Calculated properties

Formula  Case  Method  Remark  Ground-state Bader charge of C [e]  net Bader charge of the core-ionized carbon atom, core-hole charge included [e]  Number of electrons gained by the adsorbate on core-hole formation from Bader analysis, which overestimates the charge transfer
amorphous SiO2 with 4.1 OH per nm²  C atom (in a molecule with no bond to the surface; bonded to 2 C and 2 Co) of intact adsorbed dicobalt hexacarbonyl tert-butylacetylene, coverage 0.69 per nm²  r2SCAN on r2SCAN+rVV10 geometries  one small patch, and a learned potential made the glass; the surface is metastable, as it has a lower form  -0.29  -1.16  0.05